Pt$_{2}$MoTa (#47)
functional: LDA
DOS within ~0.2 eV of E$_{F}$: 0.784 states/eV per atom
mean magnitude of the group velocity on the Fermi surface: 3.745 10⁵ m/s

Sb$_{2}$SSe$_{2}$ (#12)
functional: r2SCAN+D3(BJ)
a: 6.894 angstrom
cell length b: 3.978 angstrom
c: 9.793 angstrom
crystal density: 5.517 g cm⁻³
mean NN distance: 2.799 angstrom
average bond length from Se to its 3 closest atoms: 2.778 angstrom

NiPSe$_{3}$ (#12), (001)-plane biaxial strain: +1.2%
functional: rVV10
remark: not the ground state
DOS within ~0.2 eV of E$_{F}$: 0.488 states/eV per atom
electron spin polarization in an energy window around E$_{F}$: 15.94 %
max. atomic spin moment m$_{s}$: 1.063 μ_B
strain energy per atom: 2.560 meV/atom
avg. in-plane stress (+ = tension): 1.540 GPa

KAcPH (P4/nmm)
functional: HSE06
theoretical smallest direct gap: 1.556 eV

KN$_{3}$ (#166), +4.5% shear deformation between [1$\bar{1}$00] and [11$\bar{2}$0]
functional: r2SCAN
mean NN distance: 1.593 angstrom
minimum first-shell coordination distance d$_{min}$ of K: 2.847 angstrom
first-shell K bond distance (max.): 2.863 angstrom

SnCsH (#40), +1.5% shear deformation between [010] and [100]
functional: PBEsol
strain energy per atom: 0.051 meV/atom
tangential stress: 0.034 GPa

TiZrF$_{4}$ (#6)
functional: r2SCAN+D3(BJ)
ω$_{max}$(Γ) of the simulation cell: 518.2 cm⁻¹
E$_{mix}$ (ref. TiF$_{2}$ and ZrF$_{2}$, both R3m): 19.07 meV/atom

Ga$_{2}$SiTe (#122)
functional: LDA
volume per atom: 25.0 Å³ per atom

KAg3ZrSe4 (P-43m), +1.6% uniaxial strain along [110]
functional: PBEsol
strain energy per atom: 0.049 meV/atom
uniaxial tensile stress (negative in compression): 0.037 GPa

Au$_{2}$Cs$_{3}$I (#71), -2% uniaxial strain parallel to [001]
functional: PET-OMat-S (machine-learned potential)
remark: without LO-TO splitting
top zone-centre optical mode: 70 cm⁻¹

ScSbS$_{2}$ (#15)
functional: OFR2
DOS within ~0.2 eV of E$_{F}$: 0.154 states/eV per atom

ZrO2 (P42/nmc), at 5 GPa
functional: r2SCAN
theoretical E$_{gap}$: 4.60 eV
experiment: ZrO2 (tetragonal, P42/nmc) at ambient pressure: band gap 5.8 eV

Al$_{3}$Ga$_{2}$PSb$_{4}$ (#160)
functional: PBEsol
remark: doubtful: the gap is so narrow that the bands may be crossed or inverted
theoretical E$_{gap}$: 0.02 eV

NiPt$_{2}$CoSi$_{2}$ (#160)
functional: SevenNet-0 (machine-learned potential)
remark: doubtful: it relaxed to a cell whose proportions differ from the given one's by over 8%
incompressibility: 170 GPa

Al$_{3}$In$_{3}$As$_{2}$Sb$_{4}$ (#156)
functional: SevenNet-l3i5 (machine-learned potential)
lowest zone-center optical phonon frequency (negative if imaginary): 21.57 cm⁻¹

Ru$_{3}$NbSi$_{2}$ (#123)
functional: SevenNet-l3i5 (machine-learned potential)
volume per atom: 14.1 Å³ per atom

Z-phase CrTaN
functional: LDA
volume per atom: 10.7 Å³ per atom

SnMgP$_{2}$O$_{8}$ (#12), (100) in-plane biaxial strain of -1.5%, no out-of-plane cell relaxation
functional: mTASK
theoretical smallest direct gap: 5.208 eV

ZrAuInSn (Pmmm)
functional: MS1
enthalpy of formation: -0.48 eV/atom

NiPdF$_{6}$ (#148), +2.25% shear deformation between [0001] and [11$\bar{2}$0]
functional: HSE06
lowest zone-center optical phonon frequency (negative if imaginary): 137.3 cm⁻¹

NbN (I41md)
functional: HSE06
theoretical smallest direct gap: 1.209 eV

Cd3Mg3S5Te (P3m1)
functional: PBEsol
remark: without LO-TO splitting
top zone-centre optical mode: 374 cm⁻¹

Ag$_{3}$ScLa$_{2}$ (#123)
functional: HSEsol
theoretical E$_{gap}$: 0.00 eV

Sr$_{3}$BaH$_{4}$As$_{4}$ (#44)
functional: r2SCAN
volume per atom: 24.7 Å³ per atom

Sc2ZnGeO6 (R3), +5.4% shear strain between [11-20] and [1-100]
functional: r2SCAN+D3(BJ)-ATM
theoretical E$_{gap}$: 4.08 eV

CsLiSe (P-6m2), on the lattice of CsLiS
functional: TASK
theoretical E$_{gap}$: 4.40 eV

TiMo3 (P4/mmm)
functional: PBEsol
intrinsic resistivity at 300 K: 6.8 uOhm cm

Al$_{3}$RuZr$_{2}$ (#166)
functional: N12
lowest zone-center optical phonon frequency (negative if imaginary): 72.93 cm⁻¹

AlAgS$_{2}$ (#156)
functional: r2SCAN+D3(BJ)
lowest zone-center optical phonon frequency (negative if imaginary): 39.17 cm⁻¹
relative permittivity ε$_{r}$ (electronic contribution, averaged over directions): 6.849
orientationally averaged refractive index in the long-wavelength limit: 2.617
refractive index difference n$_{e}$ − n$_{o}$: 0.195
experiment: AlAgS2 (chalcopyrite, I-42d): refractive index 2.3

Zr7TiC2N2 (Imm2)
functional: LDA
DOS within ~0.4 eV of E$_{F}$: 0.651 states/eV per atom

Fe2Pd3Ag (P4/mmm)
functional: LDA
theoretical E$_{gap}$: 0.00 eV

KC$_{2}$S$_{2}$ (#139)
functional: PET-MAD-S 1.6 (machine-learned potential)
lowest zone-center optical phonon frequency (negative if imaginary): 70.86 cm⁻¹